DFT results

compound; system; method; remark; formation energy relative to monoclinic P21/c bulk and gas-phase H2O at 0 K [meV per cation]
freestanding HfO2 membrane with (010) faces and 2 cation layers, derived from the polar oIII polymorph (Pca2_1); polarization along c, H2O adsorbed on both sides, 2 per side per 26 Å² surface cell; HSE06 on r2SCAN+rVV10 geometries; not checked against measurements; 23.3
a free-standing (101) film of 8 cation layers cut from monoclinic (P21/c) Hf0.5Zr0.5O2; Hf and Zr in alternate planes, with 2 H2O taken up on each face per 41 Å² cell; PBEsol on r2SCAN+rVV10 geometries; not checked against measurements; 95.5